First-principles data

formula & case & theory & remark & O 1s core-electron binding energy (CEBE) from the adsorbate-free substrate's vacuum level on a scale anchored to one measured line [eV] & O 1s chemical shift referenced to the substrate's own O 1s line [eV] \\
\hline
α-cristobalite SiO2(101) with 4.9 single silanols per nm² & surface O atom (bonded to Si, and to Hf of the adsorbate; 0.3 Å below the adsorbate-free surface's top heavy atom) beside the adsorbed product of the step O-Hf(C5H5)(NMe2)2* + NH3 → O-Hf(NH2)(NMe2)2* + CpH (earlier: HfCp(NMe2)3 binds at O-H and loses NMe2 as HNMe2), coverage 0.61 per nm² & HSE06 ΔSCF on r²SCAN+rVV10 geometries & its lab check passed, but had no case like this; the product may have lower forms & 536.42 & -1.53 \\